DFT results

We ran ωB97M-V/SMD//B3LYP-D4 on the solution-phase oxidation by HO<sub>2</sub>⁻ of the Si–Ge linkage in Si(GeH<sub>3</sub>)(OH)<sub>2</sub>–GeH<sub>3</sub> (a cluster mimicking SiGe, with water as solvent) (6 additional explicit water molecules, 1 M etchant, stepwise oxidation) (remark: this method missed its lab check) and found that its electronic energy of the pre-reaction complex with respect to the separated reactants is -88.5 kJ mol⁻¹, its electronic energy of the first transition state (Si-O bond formation) relative to the separated reactants is -49.7 kJ mol⁻¹, its electronic energy ΔE of the addition intermediate referenced to the free reactants is -79.0 kJ mol⁻¹, its E<sub>el</sub>(TS2) − E<sub>el</sub>(separated reactants) for Ge-O bond formation, Si-Ge and O-O bond cleavage and H transfer is -44.3 kJ mol⁻¹ and its electronic energy of the product complex relative to the isolated reactants is -548.1 kJ mol⁻¹.
We ran ωB97M-V/SMD//B3LYP-D4 on the aqueous cleavage of the Ga-N bond of GaCl2(H2O)-NH2 (a cluster model of GaN) by acid hydrolysis with H3O⁺ (3 further explicit waters, etchant at 1 mol/L, hydrolysis) (remark: this method missed its lab check; includes the metal's uptake of water; the metal may hold too few waters) and found that its electronic energy of the pre-reaction complex with respect to the separated reactants is -68.7 kJ mol⁻¹.
When the cluster-model (Si10, H-capped, (100)-like) edge SiH(OH)-Si bond under oxidation by peracetic acid (PAA) with HF in aqueous solution (extra explicit H2O: 3, etchant: 1 M and preassociated, oxidation: multistep) is calculated with ωB97M-V/SMD//B3LYP-D4 (remark: this method missed its lab check), the electronic energy of the pre-reaction complex with respect to the separated reactants is -42.4 kJ mol⁻¹, the ΔE<sub>elec</sub> of TS1 (Si–O formation, H transfer) vs. separated reactants is 12.5 kJ mol⁻¹, the electronic energy ΔE of the addition intermediate referenced to the free reactants is 0.1 kJ mol⁻¹, the electronic energy of the second transition state relative to the separated reactants (Si-O forms, Si-Si breaks and O-O breaks) is 15.2 kJ/mol and the electronic energy of the product complex relative to the isolated reactants is -557.2 kJ mol⁻¹.
When the aqueous cleavage of the Hf-O bond of Hf(OH)3-OZr(OH)3 (a cluster model of doped or mixed HfO2) by acid hydrolysis with H3O⁺ (3 additional explicit water molecules, 1 M etchant, hydrolysis) is calculated with ωB97M-V/SMD//B3LYP-D4 (remark: this method missed its lab check; includes the metal's uptake of water; the metal may hold too few waters; forms with a further bridge, which can be much lower, were left out), the electronic energy of the pre-reaction complex with respect to the separated reactants is -197.8 kJ mol⁻¹ and the transition-state electronic energy for Hf–O bond cleavage relative to separated reactants is -137.5 kJ mol⁻¹.
When the breaking of the silicon-silicon bond in SiH<sub>2</sub>(SiH<sub>3</sub>)-SiH<sub>3</sub> (a molecular model of silicon) by the OH⁻ ion in water (associative pathway, 6 additional explicit waters, etchant concentration 1 mol/L) is calculated with ωB97M-V/SMD//B3LYP-D4 (remark: this method missed its lab check), the electronic energy of the pre-reaction complex with respect to the separated reactants is -18.7 kJ mol⁻¹, the electronic energy of the first transition state (Si-O bond formation) relative to the separated reactants is -12.9 kJ mol⁻¹, the electronic energy change from the separated reactants to the first intermediate (adduct) is -26.7 kJ mol⁻¹, the E<sub>el</sub>(TS2, Si–Si breaking) − E<sub>el</sub>(separated reactants) is -4.3 kJ mol⁻¹, the ΔE<sub>el</sub>(separated reactants → IM2, bond broken and new group on the central atom) is -20.7 kJ mol⁻¹ and the electronic energy of TS3 (H transfer) relative to the separated reactants is -10.8 kJ mol⁻¹.
We ran ωB97M-V/SMD//B3LYP-D4 on the aqueous cleavage of the Si-Si bond of Si(SiH3)3-SiH3 (a cluster model of silicon) by NH2O⁻ (3 further explicit waters, etchant at 1 mol/L, associative path) (remark: this method missed its lab check) and found that its electronic energy of the pre-reaction complex with respect to the separated reactants is -34.9 kJ mol⁻¹, its electronic energy of the first transition state (Si-O bond formation) relative to the separated reactants is -28.0 kJ mol⁻¹, its electronic energy change from the separated reactants to the first intermediate (adduct) is -43.1 kJ mol⁻¹, its E<sub>el</sub>(TS2, Si–Si breaking) − E<sub>el</sub>(separated reactants) is 20.4 kJ mol⁻¹, its ΔE<sub>el</sub>(separated reactants → IM2, bond broken and new group on the central atom) is -0.8 kJ mol⁻¹ and its electronic energy of TS3 (H transfer) relative to the separated reactants is 46.6 kJ mol⁻¹.
We ran ωB97M-V/SMD//B3LYP-D4 on aqueous H<sub>2</sub>O<sub>2</sub> oxidation of the Si-H bond of SiH(NH<sub>2</sub>)<sub>2</sub>-H, a model cluster for H-rich nitride or polysilazane (3 additional explicit water molecules, 1 M etchant, stepwise oxidation) (remark: this method missed its lab check) and found that its electronic energy of the pre-reaction complex with respect to the separated reactants is -37.4 kJ mol⁻¹, its ΔE<sub>elec</sub> of TS1 (Si–O formation, 2 H transfers) vs. separated reactants is 10.5 kJ mol⁻¹, its electronic energy change from the separated reactants to the first intermediate (adduct) is -14.4 kJ mol⁻¹, its TS2 electronic energy (2 × H transfer, vs. free reactants) is -14.3 kJ mol⁻¹, its INT2 (adduct) electronic energy relative to infinitely separated reactants is -77.4 kJ mol⁻¹ and its ΔE(TS3) from separated reactants, Si–O formation with H transfer is -33.9 kJ mol⁻¹.
When the aqueous cleavage of the In-N bond of In(OH)2(H2O)-NH2 (a cluster model of InN) by HBr (3 further explicit waters, etchant at 1 mol/L, its parts already together, a path on which the metal first binds the new group) is calculated with ωB97M-V/SMD//B3LYP-D4 (remark: this method missed its lab check; includes the metal's uptake of water; the metal may hold too few waters), the electronic energy of the pre-reaction complex with respect to the separated reactants is -130.5 kJ mol⁻¹, the E<sub>el</sub>(intermediate) − E<sub>el</sub>(separated reactants) with the bond intact and a new non-H2O ligand on the metal is -144.9 kJ mol⁻¹ and the electronic energy of the product complex relative to the isolated reactants is -127.0 kJ mol⁻¹.
We ran ωB97M-V/SMD//B3LYP-D4 on the aqueous cleavage of the Ge-Si bond of GeH2(OH)-SiH3 (a cluster model of SiGe) by OH⁻ with N(CH3)4⁺ (3 further explicit waters, etchant at 1 mol/L, its parts already together, associative path) (remark: this method missed its lab check) and found that its electronic energy of the pre-reaction complex with respect to the separated reactants is -52.5 kJ mol⁻¹, its ΔE<sub>elec</sub> of TS1 (Ge–O formation, H transfer) vs. separated reactants is -25.0 kJ mol⁻¹, its electronic energy change from the separated reactants to the first intermediate (adduct) is -43.4 kJ mol⁻¹, its electronic energy of TS2 (Ge-Si bond cleavage) relative to the separated reactants is 18.4 kJ mol⁻¹, its ΔE<sub>el</sub>(separated reactants → IM2, bond broken and new group on the central atom) is 3.2 kJ mol⁻¹ and its electronic energy of TS3 (H transfer) relative to the separated reactants is 34.9 kJ mol⁻¹.
We ran ωB97M-V/SMD//B3LYP-D4 on the reaction of the HF<sub>2</sub>⁻ anion with SiF<sub>3</sub>–N(CH<sub>3</sub>)<sub>2</sub> (model compound for SiCN) that cleaves the Si–N linkage in water (associative pathway, 3 additional explicit waters, etchant concentration 1 mol/L) (remark: this method missed its lab check) and found that its electronic energy of the pre-reaction complex with respect to the separated reactants is -20.2 kJ mol⁻¹, its ΔE<sub>elec</sub> of TS1 (Si–F formation, H transfer) vs. separated reactants is -20.9 kJ mol⁻¹, its electronic energy change from the separated reactants to the first intermediate (adduct) is -76.1 kJ mol⁻¹, its TS2 electronic energy (2 × H transfer, vs. free reactants) is -62.2 kJ mol⁻¹, its INT2 (adduct) electronic energy relative to infinitely separated reactants is -128.9 kJ mol⁻¹ and its E<sub>el</sub>(TS3, Si–F forming) − E<sub>el</sub>(separated reactants) is -114.6 kJ mol⁻¹.
We ran ωB97M-V/SMD//B3LYP-D4 on the aqueous oxidation of the Si-H bond of Si(OH)3-H by H2O2 with HF (3 further explicit waters, etchant at 1 mol/L, its parts already together, multistep oxidation) (remark: this method missed its lab check) and found that its electronic energy of the pre-reaction complex with respect to the separated reactants is -45.0 kJ mol⁻¹, its ΔE<sub>elec</sub> of TS1 (Si–O formation, H transfer) vs. separated reactants is 15.6 kJ mol⁻¹, its electronic energy ΔE of the addition intermediate referenced to the free reactants is 6.4 kJ mol⁻¹, its ΔE(TS2) relative to separated reactants, H-O formation with Si-H and O-O cleavage and H transfer is 65.9 kJ mol⁻¹ and its electronic energy of the product complex relative to the isolated reactants is -525.1 kJ mol⁻¹.
We ran ωB97M-V/SMD//B3LYP-D4 on aqueous acid attack by H<sub>3</sub>O⁺ on cluster-modeled InSb (In(OH)<sub>2</sub>(H<sub>2</sub>O)-SbH<sub>2</sub>) with hydrolytic In-Sb bond rupture (3 additional explicit water molecules, 1 M etchant, hydrolysis) (remark: this method missed its lab check; includes the metal's uptake of water; the metal may hold too few waters) and found that its electronic energy of the pre-reaction complex with respect to the separated reactants is -109.0 kJ mol⁻¹, its electronic energy of the intermediate relative to the separated reactants (with the bond whole and no new group other than water on the metal) is -37.6 kJ/mol, its electronic energy of TS2 (In-Sb bond cleavage) relative to the separated reactants is -25.1 kJ mol⁻¹ and its electronic energy of the product complex relative to the isolated reactants is -42.6 kJ mol⁻¹.
We ran ωB97M-V/SMD//B3LYP-D4 on the aqueous-phase reaction of F⁻ with SiH<sub>2</sub>(OSiH<sub>3</sub>)–OSiH<sub>3</sub> (HSQ cluster model) that breaks the Si–O bond (associative pathway, 3 additional explicit waters, etchant concentration 1 mol/L) (remark: this method missed its lab check) and found that its electronic energy of the pre-reaction complex with respect to the separated reactants is -40.6 kJ mol⁻¹, its electronic energy ΔE of the addition intermediate referenced to the free reactants is -55.4 kJ mol⁻¹ and its electronic energy of the product complex relative to the isolated reactants is -43.8 kJ mol⁻¹.
When the aqueous reaction of HF with the Si model cluster SiH<sub>3</sub>-SiH<sub>3</sub> that cleaves its Si–Si bond (no additional explicit waters, 1 M etchant, direct pathway without adduct formation) is calculated with ωB97M-V/SMD//B3LYP-D4 (remark: this method missed its lab check), the electronic energy of the pre-reaction complex with respect to the separated reactants is -4.3 kJ mol⁻¹, the electronic energy of the transition state relative to the separated reactants (Si-F forms, Si-Si breaks and H transfer) is 160.6 kJ/mol and the electronic energy of the product complex relative to the isolated reactants is -119.4 kJ mol⁻¹.
We ran ωB97M-V/SMD//B3LYP-D4 on Si–O bond scission by H<sub>2</sub>F<sub>3</sub>⁻(aq) in the As-doped oxide cluster model Si(OH)<sub>3</sub>-OAs(OH)<sub>2</sub> (associative pathway, 3 additional explicit waters, etchant concentration 1 mol/L) (remark: this method missed its lab check) and found that its electronic energy of the pre-reaction complex with respect to the separated reactants is -65.6 kJ mol⁻¹, its ΔE<sub>elec</sub> of TS1 (Si–F formation, H transfer) vs. separated reactants is -20.3 kJ mol⁻¹, its electronic energy change from the separated reactants to the first intermediate (adduct) is -59.4 kJ mol⁻¹, its E<sub>el</sub>(TS2, H transfer) − E<sub>el</sub>(separated reactants) is -43.4 kJ mol⁻¹, its INT2 (adduct) electronic energy relative to infinitely separated reactants is -61.9 kJ mol⁻¹ and its E<sub>el</sub>(TS3, Si–O breaking and H transfer) − E<sub>el</sub>(separated reactants) is -54.1 kJ mol⁻¹.
When the breaking of the Si-N bond by F⁻(aq) in silicon nitride modeled as the cluster SiF<sub>3</sub>-N(SiH<sub>3</sub>)<sub>2</sub> (associative pathway, 6 additional explicit waters, etchant concentration 1 mol/L) is calculated with ωB97M-V/SMD//B3LYP-D4 (remark: this method missed its lab check), the electronic energy of the pre-reaction complex with respect to the separated reactants is -37.7 kJ mol⁻¹, the electronic energy change from the separated reactants to the first intermediate (adduct) is -103.2 kJ mol⁻¹, the ΔE<sub>el</sub>(TS2, Si–O formation) vs. separated reactants is -84.7 kJ mol⁻¹, the INT2 (adduct) electronic energy relative to infinitely separated reactants is -103.2 kJ mol⁻¹, the ΔE(TS3) vs. separated reactants (2 H transfers) is -48.9 kJ mol⁻¹ and the electronic energy change from the isolated reactants to intermediate 3 (adduct) is -111.8 kJ mol⁻¹.